Computed values

La4AlFe3O12 (Im-3m) / PET-OMat-S (machine-learned potential) / volume per atom 11.9 Å³ per atom